Computed values

At the RPBE + dilute-defect thermodynamics level, LuSi (Cmcm) (0.2 atomic percent excess silicon) (remark: the same calculation in r2SCAN missed its lab check on diffusion in compounds) shows a total effective barrier to diffusion via V_Lu in the a direction at 300 °C, formation and migration included of 2.72 eV, an effective activation energy for diffusion along a via the Lu antisite-vacancy pair at 300 °C (formation + migration) of 11.65 eV, an effective diffusion activation energy E_a at 300 °C, Lu self-interstitial mechanism, a direction, sum of formation and migration energies of 8.61 eV and an effective diffusion activation energy E_a at 300 °C, Si self-interstitial mechanism, a direction, sum of formation and migration energies of 3.24 eV.